- orthorhombic ZnGa$_2$Se$_4$ (#40): PET-OMat-S (machine-learned potential) energy relative to the ordered I$\bar{4}$ structure 15.84 meV atom⁻¹
- tetragonal In$_2$GaAlN$_4$ (#121): SevenNet-0 (machine-learned potential) energy relative to the ordered I$\bar{4}$ structure 30.77 meV atom⁻¹
- tetragonal MgAg$_2$SiS$_4$ (#121): optB88-vdW (remark: doubtful: it includes the strain energy of another functional's geometry) energy relative to the ordered I$\bar{4}$ structure 22.55 meV atom⁻¹
- tetragonal ScInAl$_2$N$_4$ (#121): GGA-PBEsol energy relative to the ordered I$\bar{4}$ structure 32.60 meV atom⁻¹